{"compound": "HgZn2S3", "space_group": "Imm2", "method": "evGW0", "theoretical band-gap energy [eV]": 2.36}
{"compound": "zinc blende BeTe", "method": "HSE06", "theoretical band-gap energy [eV]": 2.67, "lab value": "band gap = 2.8 eV (zinc blende, 300 K, indirect, optical reflection)"}